DFT-r2SCAN gives Cu1 Ir1 Rh6 [C2/m, no. 12] a mean Bader basin volume (Rh) of 13.8 Å³, a mean Bader basin volume (Ir) of 15.1 Å³ and a mean Bader basin volume (Cu) of 10.5 Å³.
r2SCAN+rVV10 predicts that C<sub>30</sub>H<sub>30</sub>CoN<sub>4</sub>O<sub>10</sub> [P-1, no. 2] has a site moments (Co) of 2.53 μB.
r2SCAN+U predicts that Sr3CoRuO6 [C2/c] has an electrons per atom (filled shells, Co 3d) of 7.2, a band centre from the valence band top (filled shells, Co 3d) of -4.00 eV, an electrons per atom (filled shells, Ru 4d) of 5.9, a band centre from the valence band top (filled shells, Ru 4d) of -3.69 eV, an electrons per atom (filled shells, O 2p) of 5.2 and a band centre from the valence band top (filled shells, O 2p) of -3.56 eV.
r2SCAN+U predicts that Ba2 Mn1 O22 Sr6 Ti7 [Cmm2, no. 35] has a mean Bader charge (Ba) of 1.54 e, a mean Bader charge (Sr) of 1.61 e, a mean Bader charge (Mn) of 1.23 e, a mean Bader charge (Ti) of 2.24 e and a mean Bader charge (O) of -1.35 e.
DFT-r2SCAN predicts that Cu1 Ni7 [Fm-3m, no. 225] has an energy of formation of 0.03 eV per atom.
r2SCAN shifted to the HSE06 gap+SOC gives Li2PbGeO4 [Pmn21] an onset of direct absorption at 1 per μm of 4.09 eV, a calculated onset above band gap of 0.03 eV, an onset of direct absorption at 10 per μm of 4.22 eV, a direct absorption at 589 nm of 0.00 per μm and an efficiency of an ideal solar cell 0.5 μm thick by direct absorption of 0.0 %.
r2SCAN+U shifted to the HSE06 gap gives Yb2Be2NiSi2O10 [P21/c] an onset of direct absorption at 1 per μm of 3.73 eV, a calculated onset above band gap of 0.01 eV, an onset of direct absorption at 10 per μm of 3.75 eV, a direct absorption at 589 nm of 0.00 per μm and an efficiency of an ideal solar cell 0.5 μm thick by direct absorption of 0.5 %.
r2SCAN+U predicts that Ce1 Cs2 I6 Li1 [Fm-3m, no. 225] has an energy above hull of 8 meV/atom and a density of 4.29 g/cm³.
DFT-r2SCAN predicts that La1 Mg3 Pd2 [P6/mmm, no. 191] has a permittivity at 633 nm (ε1) of -10 and a permittivity at 633 nm (ε2) of 11.
DFT-r2SCAN predicts that Hf3Fe2Ga4 [C2/m] has an electrons per atom (filled shells, Hf 5d) of 3.1, a band centre from the Fermi level (filled shells, Hf 5d) of -2.34 eV, an electrons per atom (filled shells, Fe 3d) of 6.7, a band centre from the Fermi level (filled shells, Fe 3d) of -2.46 eV, an electrons per atom (filled shells, Ga 4s) of 1.1 and a band centre from the Fermi level (filled shells, Ga 4s) of -7.17 eV.
r2SCAN+U shifted to the HSE06 gap gives Ba1 Br6 Ce1 Li1 [P-31c, no. 163] a refractive index at 589 nm (across c) of 1.69 and a refractive index at 589 nm (along c) of 1.68.
r2SCAN+U predicts that Zn3Mn2Si4O14 [C2/c] has a mean Bader basin volume (Zn) of 11.0 Å³, a mean Bader basin volume (Mn) of 8.2 Å³, a mean Bader basin volume (Si) of 2.7 Å³ and a mean Bader basin volume (O) of 14.3 Å³.
DFT-r2SCAN predicts that Ba2MgNiIn6 [R-3m] has a permittivity at 633 nm (ε1) of -14 and a permittivity at 633 nm (ε2) of 24.
DFT-r2SCAN predicts that CaTi2SnO6 [Amm2] has a bulk modulus of 95 GPa.
r2SCAN+rVV10 shifted to the HSE06 gap predicts that CH3O3PSn [P21/c] has an onset of direct absorption at 1 per μm of 5.43 eV, a calculated onset above band gap of 0.53 eV, an onset of direct absorption at 10 per μm of 5.58 eV, a direct absorption at 589 nm of 0.00 per μm and an efficiency of an ideal solar cell 0.5 μm thick by direct absorption of 0.0 %.
r2SCAN+rVV10 shifted to the HSE06 gap predicts that C<sub>15</sub>H<sub>9</sub>F<sub>5</sub>N<sub>2</sub>O<sub>2</sub> [P-1, no. 2] has a refractive index at 589 nm (at 25° from b) of 1.50, a refractive index at 589 nm (at 33° from a) of 1.90 and a refractive index at 589 nm (at 26° from c) of 1.98.
r2SCAN+rVV10 gives Ag6 Ca1 Cl8 [P-3, no. 147] a nearest neighbours (Ag–Cl) of 2.49 Å and a nearest neighbours (Ca–Cl) of 2.74 Å.
DFT-r2SCAN gives Bi1 Mn2 Ni9 [P4/mmm, no. 123] a mean Bader charge (Mn) of 0.69 e, a mean Bader charge (Ni) of -0.18 e and a mean Bader charge (Bi) of 0.27 e.
DFT-r2SCAN gives Ga2 Li1 Pd1 [Fm-3m, no. 225] a bulk modulus of 101 GPa.
DFT-r2SCAN gives MgGeP2 [P-4m2] an electron mass (in the ab plane) of 0.19 m_e and an electron mass (along c) of 0.24 m_e.
DFT-r2SCAN gives O7 Rb1 Sc1 Se2 [R-3m, no. 166] a volume of 16.7 Å³ per atom.
DFT-r2SCAN predicts that Bi1 C2 Ge1 Zr4 [P-6m2, no. 187] has a nearest neighbours (Zr–C) of 2.31 Å, a nearest neighbours (Zr–Ge) of 2.89 Å and a nearest neighbours (Zr–Bi) of 3.14 Å.
DFT-r2SCAN gives LaY2S4 [Cmcm] a plasma frequency of 2.40 eV, a rms Fermi velocity of 4.86 ×10⁵ m/s, a resistivity times mean free path of 44.9 ×10⁻¹⁶ Ω m², a lowest plasma frequency of 1.39 eV, a highest plasma frequency of 3.46 eV and a resistivity times mean free path along best axis of 23.0 ×10⁻¹⁶ Ω m².
DFT-r2SCAN gives Ga5 Ni1 Y3 [P-62m, no. 189] a nearest neighbours (Ni–Ga) of 2.65 Å, a nearest neighbours (Ga–Ga) of 2.70 Å and a nearest neighbours (Y–Ni) of 2.77 Å.
r2SCAN shifted to the HSE06 gap gives Cu1 O8 P2 Sr2 [C2/m, no. 12] a refractive index at long wavelengths of 1.63, an electronic permittivity of 2.65, a refractive index at 589 nm of 1.65, a birefringence at long wavelengths of 0.073, a birefringence at 589 nm of 0.091 and a Abbe number of 44.
DFT-r2SCAN gives Na2 Pu1 S4 Sc1 [P2/m, no. 10] a largest spin moment within a sphere of 4.68 μB.
DFT-r2SCAN predicts that Ir1 Mg2 O6 Zn1 [R3, no. 146] has a distance to the next valence band of its spin of 0.10 eV.
DFT-r2SCAN predicts that Ga2 Pd1 Rh4 Sc1 [P4/mmm, no. 123] has a permittivity at 633 nm (ε1) of 2.9 and a permittivity at 633 nm (ε2) of 24.
r2SCAN+U+rVV10 gives Br5 Mn1 Na1 Sr1 [C2/c, no. 15] a distance to the next valence band of its spin of 0.00 eV.
DFT-r2SCAN gives Zr3Zn4Ga2 [C2/m] a shear modulus of 85.4 GPa, a Young's modulus of 207 GPa, a Poisson ratio of 0.21, a density of 7.30 g/cm³, a hydrostatic bulk modulus of 119 GPa and a universal anisotropy index of 0.27.
DFT-r2SCAN gives Ni12 Pt1 Sb3 [P4/mmm, no. 123] a states at Fermi level with spin-orbit coupling of 0.88 per eV per atom.
DFT-r2SCAN gives Cu1 Mn1 Zr6 [I4/mmm, no. 139] a width of hyperbolic range of 0.00 eV and a mean interband ε2 from 800 to 2500 nm of 56.